{"formula": "Nb2 Ta1 W5", "sg": "Cmmm, orthorhombic", "xc": "r2SCAN", "calculated density [g/cm^3]": 16.10, "avg. NN distance rNN [angstrom]": 2.776, "cell length a [angstrom]": 6.418, "cell parameter along the b axis [angstrom]": 12.86, "c lattice constant [angstrom]": 6.427}